Calculated properties

1. Lu6Ni2Ga (space group Immm, #71), r2SCAN structure, axes a < b < c: r²SCAN + SOC + Boltzmann transport with a constant mean free path (remark: the same calculation in r2SCAN missed its lab check) apparent carrier concentration from the magnitude of the mean Hall coefficient at 295 K 1.69 ×10²² cm⁻³, Hall mobility μ_H at 295 K per nanometer of mean free path 1.02 cm2/V·s